DFT results

Ag2CdGeTe4 in I-4, no. 82, (213) facet by r²SCAN+rVV10 (remark: may be polar) -> surface energy σ 0.46 J/m²